{"formula": "amorphous In-Ga oxide (In:Ga = 1:1)", "case": "O atom (neighbours Ga at 1.92 Å (which has 5 O), In at 2.08 Å (5 O), In at 2.10 Å (5 O)), defect-free, quenched sample 6, 1 eV broadening, energy scale calibrated to ZnO's measured peak", "xc": "r2SCAN with a full core hole", "remark": "such values missed their lab check; a learned potential made the glass", "onset of the O K-edge absorption (where the cross-section reaches 0.25 Mb) [eV]": 531.45, "centroid of the O K-edge absorption (over 528 to 548 eV) [eV]": 538.59, "peak energy of the O K-edge absorption (1st of 3 peaks) [eV]": 533.2, "peak energy of the O K-edge absorption (2nd of 3 peaks) [eV]": 539.7, "peak energy of the O K-edge absorption (3rd of 3 peaks) [eV]": 543.4}
{"formula": "amorphous Ga-Zn-O with Ga:Zn = 2:1", "case": "O atom (neighbours Ga at 1.89 Å (which has 5 O), Ga at 1.90 Å (4 O), Zn at 2.02 Å (4 O), Zn at 2.09 Å (4 O); 3.89 Å from the defect) at an O vacancy (charge +2; the missing O was bonded to 2 Ga and 2 Zn; nearest metals Ga at 2.1 Å, Ga at 2.3 Å, Zn at 2.4 Å, Zn at 2.7 Å and Ga at 3.6 Å), broadened by 1 eV, energy scale aligned to the experimental peak of ZnO", "xc": "r2SCAN with a full core hole", "remark": "such values missed their lab check; a learned potential made the glass", "onset of the O K-edge absorption (where the cross-section reaches 0.25 Mb) [eV]": 532.95, "centroid of the O K-edge absorption (over 528 to 548 eV) [eV]": 538.77, "peak energy of the O K-edge absorption (1st of 3 peaks) [eV]": 534.6, "peak energy of the O K-edge absorption (2nd of 3 peaks) [eV]": 536.7, "peak energy of the O K-edge absorption (3rd of 3 peaks) [eV]": 539.4}
{"formula": "low-density a-InGaZnO4 (ρ = 4.75 g/cm³)", "case": "O atom (neighbours Zn at 1.98 Å (which has 4 O), Zn at 2.06 Å (5 O), In at 2.10 Å (5 O), In at 2.16 Å (5 O)), defect-free, melt-quenched sample 6, broadened by 1 eV, energy scale aligned to the experimental peak of ZnO", "xc": "r2SCAN with a full core hole", "remark": "such values missed their lab check; a learned potential made the glass", "onset of the O K-edge absorption (where the cross-section reaches 0.25 Mb) [eV]": 531.60, "centroid of the O K-edge absorption (over 528 to 548 eV) [eV]": 538.78, "peak energy of the O K-edge absorption (1st of 3 peaks) [eV]": 533.6, "peak energy of the O K-edge absorption (2nd of 3 peaks) [eV]": 537.2, "peak energy of the O K-edge absorption (3rd of 3 peaks) [eV]": 542.3}
{"formula": "amorphous Ga-Zn-O with Ga:Zn = 5:1", "case": "O atom (neighbours Ga at 1.80 Å (which has 4 O), Ga at 1.87 Å (5 O), Ga at 2.12 Å (6 O)), defect-free, melt-quenched sample 7, broadened by 1 eV, energy scale aligned to the experimental peak of ZnO", "xc": "LAK with a full core hole on r2SCAN geometries", "remark": "such values missed their lab check; a learned potential made the glass", "onset of the O K-edge absorption (where the cross-section reaches 0.25 Mb) [eV]": 532.46, "centroid of the O K-edge absorption (over 528 to 548 eV) [eV]": 538.82, "peak energy of the O K-edge absorption (1st of 3 peaks) [eV]": 535.0, "peak energy of the O K-edge absorption (2nd of 3 peaks) [eV]": 540.6, "peak energy of the O K-edge absorption (3rd of 3 peaks) [eV]": 544.8}
{"formula": "amorphous In-Ga-O with In:Ga = 3:1", "case": "O atom (neighbours In at 2.13 Å (which has 6 O), In at 2.21 Å (6 O), In at 2.31 Å (6 O), In at 2.64 Å (7 O)), defect-free, melt-quenched sample 8, broadened by 1 eV, energy scale aligned to the experimental peak of ZnO", "xc": "r2SCAN with a full core hole", "remark": "such values missed their lab check; a learned potential made the glass", "onset of the O K-edge absorption (where the cross-section reaches 0.25 Mb) [eV]": 531.34, "centroid of the O K-edge absorption (over 528 to 548 eV) [eV]": 537.78, "peak energy of the O K-edge absorption (1st of 2 peaks) [eV]": 533.0, "peak energy of the O K-edge absorption (2nd of 2 peaks) [eV]": 536.0}
{"formula": "amorphous In-Ga-Zn oxide (In:Ga:Zn = 1:3:2)", "case": "random O atom, defect-free", "xc": "r2SCAN with half a core hole", "remark": "such values missed their lab check; a learned potential made the glass", "onset of the O K-edge absorption (where the cross-section reaches 0.25 Mb, with 1 eV broadening, calibrated to ZnO's measured peak, mean over 64 sites) [eV]": 532.43, "onset of the O K-edge absorption (where the cross-section reaches 0.25 Mb, with 1 eV broadening, calibrated to ZnO's measured peak, lowest of 64 sites) [eV]": 531.18, "onset of the O K-edge absorption (where the cross-section reaches 0.25 Mb, with 1 eV broadening, calibrated to ZnO's measured peak, highest of 64 sites) [eV]": 533.35, "scatter (1σ) of the onset of the O K-edge absorption (over 64 sites) [eV]": 0.53, "onset of the O K-edge absorption (where the cross-section reaches 0.25 Mb, with 1 eV broadening, calibrated to ZnO's measured peak, mean over the 17 sites where it's bonded to 2 Ga and 1 Zn) [eV]": 532.80, "onset of the O K-edge absorption (where the cross-section reaches 0.25 Mb, with 1 eV broadening, calibrated to ZnO's measured peak, mean over the 7 sites where it's bonded to 3 Ga) [eV]": 533.05}
{"formula": "In-Ga-Zn oxide (amorphous, 1:1:2 metal atomic ratio)", "case": "O atom (neighbours Ga at 1.84 Å (which has 4 O), Ga at 1.88 Å (4 O), Zn at 2.06 Å (4 O), Zn at 2.44 Å (4 O)), defect-free, melt-quenched sample 5, broadened by 1 eV, energy scale aligned to the experimental peak of ZnO", "xc": "r2SCAN with half a core hole", "remark": "such values missed their lab check; a learned potential made the glass", "onset of the O K-edge absorption (where the cross-section reaches 0.25 Mb) [eV]": 533.12, "centroid of the O K-edge absorption (over 528 to 548 eV) [eV]": 538.90, "peak energy of the O K-edge absorption (1st of 3 peaks) [eV]": 535.4, "peak energy of the O K-edge absorption (2nd of 3 peaks) [eV]": 537.1, "peak energy of the O K-edge absorption (3rd of 3 peaks) [eV]": 546.1}
{"formula": "amorphous Ga-Zn-O with Ga:Zn = 1:5", "case": "O atom (neighbours Ga at 1.84 Å (which has 4 O), Ga at 1.88 Å (4 O), Ga at 1.97 Å (3 O); 3.52 Å from the defect) at an O vacancy (charge 0; the missing O was bonded to 1 Ga and 3 Zn; nearest metals Ga at 1.6 Å, Zn at 1.7 Å, Zn at 2.6 Å, Zn at 2.8 Å and Ga at 3.2 Å), broadened by 1 eV, energy scale aligned to the experimental peak of ZnO", "xc": "LAK with a full core hole on r2SCAN geometries", "remark": "such values missed their lab check; a learned potential made the glass", "onset of the O K-edge absorption (where the cross-section reaches 0.25 Mb) [eV]": 532.51, "centroid of the O K-edge absorption (over 528 to 548 eV) [eV]": 538.76, "peak energy of the O K-edge absorption (1st of 3 peaks) [eV]": 534.3, "peak energy of the O K-edge absorption (2nd of 3 peaks) [eV]": 536.8, "peak energy of the O K-edge absorption (3rd of 3 peaks) [eV]": 539.8}
{"formula": "amorphous In-Zn-O with In:Zn = 5:1", "case": "O atom (of a hydroxyl; neighbours In at 2.23 Å (which has 5 O), In at 2.23 Å (5 O), In at 2.27 Å (6 O); H at 0.988 Å; 0.99 Å from the defect) at interstitial H (charge +1; as a hydroxyl; nearest metals In at 2.6 Å, In at 2.8 Å, In at 2.9 Å, In at 2.9 Å and In at 3.1 Å), broadened by 1 eV, energy scale aligned to the experimental peak of ZnO", "xc": "r2SCAN with a full core hole", "remark": "such values missed their lab check; a learned potential made the glass", "onset of the O K-edge absorption (where the cross-section reaches 0.25 Mb) [eV]": 533.42, "centroid of the O K-edge absorption (over 528 to 548 eV) [eV]": 539.32, "peak energy of the O K-edge absorption (1st of 2 peaks) [eV]": 537.5, "peak energy of the O K-edge absorption (2nd of 2 peaks) [eV]": 545.6}
{"formula": "amorphous In-Zn-O with In:Zn = 2:1", "case": "O atom (neighbours Zn at 2.00 Å (which has 4 O), Zn at 2.01 Å (4 O), In at 2.15 Å (6 O), Zn at 2.20 Å (5 O)), defect-free, melt-quenched sample 2, broadened by 1 eV, energy scale aligned to the experimental peak of ZnO", "xc": "LAK with a full core hole on r2SCAN geometries", "remark": "such values missed their lab check; a learned potential made the glass", "onset of the O K-edge absorption (where the cross-section reaches 0.25 Mb) [eV]": 531.71, "centroid of the O K-edge absorption (over 528 to 548 eV) [eV]": 538.21, "peak energy of the O K-edge absorption (1st of 4 peaks) [eV]": 533.7, "peak energy of the O K-edge absorption (2nd of 4 peaks) [eV]": 537.9, "peak energy of the O K-edge absorption (3rd of 4 peaks) [eV]": 541.2, "peak energy of the O K-edge absorption (4th of 4 peaks) [eV]": 546.3}
{"formula": "amorphous Ga-Zn-O with Ga:Zn = 1:1", "case": "O atom (of a hydroxyl; neighbours Ga at 1.88 Å (which has 4 O), Ga at 1.90 Å (4 O); H at 1.003 Å; 1.0 Å from the defect) at interstitial H (charge +1; as a hydroxyl; nearest metals Ga at 2.4 Å, Ga at 2.5 Å, Zn at 2.8 Å, Zn at 2.8 Å and Ga at 3.0 Å), broadened by 1 eV, energy scale aligned to the experimental peak of ZnO", "xc": "LAK with a full core hole on r2SCAN geometries", "remark": "such values missed their lab check; a learned potential made the glass", "onset of the O K-edge absorption (where the cross-section reaches 0.25 Mb) [eV]": 534.42, "centroid of the O K-edge absorption (over 528 to 548 eV) [eV]": 539.75, "peak energy of the O K-edge absorption (the only peak) [eV]": 537.9}
{"formula": "amorphous In-Ga oxide (In:Ga = 2:1)", "case": "O atom (neighbours Ga at 1.90 Å (which has 4 O), In at 2.10 Å (5 O), In at 2.21 Å (5 O)), defect-free, quenched sample 3, 1 eV broadening, energy scale calibrated to ZnO's measured peak", "xc": "LAK with a full core hole on r2SCAN geometries", "remark": "such values missed their lab check; a learned potential made the glass", "onset of the O K-edge absorption (where the cross-section reaches 0.25 Mb) [eV]": 531.63, "centroid of the O K-edge absorption (over 528 to 548 eV) [eV]": 538.38, "peak energy of the O K-edge absorption (1st of 2 peaks) [eV]": 533.6, "peak energy of the O K-edge absorption (2nd of 2 peaks) [eV]": 538.5}